Relaxed structures from a DFT study of O on As's site in Ga3AlAs4 (P-43m)

They can include metastable forms and reference structures, such as a clean host or a free molecule. Learned potentials proposed many of the starting structures, and made any amorphous part.

A periodic cell (Al6As23Ga18O, atomic moments summing to 0.5 μB), relaxed in r2SCAN with forces of up to 0.13 eV/Å left:
48
Lattice="-5.6712 -5.6712 5.6712 -5.6712 5.6712 5.6712 -5.6712 0 -11.3425" pbc="T T T"
As -6.991 -1.31 -9.935
Ga -8.498 -0.063 -8.442
As -7.113 1.402 -7.055
As -9.949 -1.517 -7.004
Al -5.729 -0.048 -5.656
Ga -8.542 2.821 -5.682
Ga -8.627 -3.101 -5.58
Al -11.006 -5.492 -5.49
O -9.601 -4.65 -4.643
As -7.188 -1.522 -4.256
As -9.958 1.41 -4.233
As -4.27 1.381 -4.227
Ga -11.356 -2.885 -2.866
Ga -5.677 -2.824 -2.828
Ga -8.536 -0.025 -2.833
Ga -2.784 0.01 -2.775
Ga -11.384 2.849 -2.832
Ga -5.692 2.841 -2.837
As -7.181 -4.258 -1.518
As -9.95 4.335 -1.506
As -15.616 -1.393 -1.393
As -9.951 -1.44 -1.419
As -4.256 -1.399 -1.406
As -12.789 1.384 -1.434
As -7.1 1.408 -1.425
Ga -8.508 2.893 -0.056
Ga -8.546 -2.863 -0.011
Al -11.346 -0.003 -0.027
Al -5.687 0 0.024
As -12.775 -1.422 1.371
As -7.123 -1.433 1.412
As -9.939 1.454 1.382
As -7.083 4.283 1.403
As -4.26 1.391 1.468
Ga -14.288 0.085 2.575
Ga -5.707 -2.84 2.844
Ga -8.529 0.018 2.819
Ga -5.686 2.853 2.845
As -9.933 -1.426 4.251
As -7.093 1.422 4.256
As -6.988 -4.271 4.362
Al -11.374 0.027 5.613
Ga -8.507 -2.861 5.691
Al -5.696 -0.019 5.687
Ga -8.457 2.899 5.678
As -7.12 -1.42 7.101
As -9.941 1.463 7.056
Ga -8.553 -0.011 8.48
